Calculated properties

## SiO2(101) (α-cristobalite, 4.9 single silanols/nm²), reaction O-ZrCl3* + H → O-ZrCl2* + HCl (ligand's removal by a hydrogen atom; following O-H* + ZrCl4 → O-ZrCl3* + HCl; the grafted Zr is bonded to one O and one OH of the surface), computational cell spanning 1.63 nm^2
r2SCAN+rVV10 results
remark: not checked against measurements
forward barrier from the adsorbed state: 0.18 eV
E(TS) − E(separated reactants): 0.14 eV
ΔE‡_rev (adsorbed products → TS): 0.27 eV
effective barrier with desorption included (largest climb from any state to a later one along the reaction path): 0.59 eV

## Si(100)-(2×1), with one H on each dimer atom, reaction Si-H* + B2H6 → Si-B2H5* + H2, 1.18 nm² cell
HSE06-D3(BJ)//r2SCAN+rVV10 results
remark: r2SCAN+rVV10 missed its lab check on barriers; a lower path may exist; other bonds change too
activation energy E_a referenced to the adsorbed state: 1.45 eV
transition-state energy referenced to the reactants at infinite separation: 1.19 eV

## Si0.5Ge0.5(100)-(2×1), with one H on each dimer atom, reaction Ge-H* + aniline → Ge-NHPh* + H2, 1.22 nm² cell
optB88-vdW//r2SCAN+rVV10 results
remark: r2SCAN+rVV10 missed its lab check on barriers; from a constrained structure, not a true saddle; one random arrangement of the alloy
activation energy E_a referenced to the adsorbed state: 1.96 eV
transition-state energy referenced to the reactants at infinite separation: 1.45 eV